{"compound": "InGaZnO4 (amorphous, low density, 5.24 g/cm³)", "system": "Zn atom (bonded to 4 O; 2.94 Å from the defect) at interstitial H (charge -1; as H on metal; nearest metals Ga at 1.6 Å, In at 2.7 Å, Ga at 2.7 Å, Ga at 2.9 Å and Zn at 2.9 Å)", "method": "r2SCAN meta-GGA", "remark": "such values missed their lab check; a learned potential made the glass; usually not the lowest form at this charge", "quadrupole coupling C_Q of ⁶⁷Zn [MHz]": 32.6, "field-gradient asymmetry η": 0.42}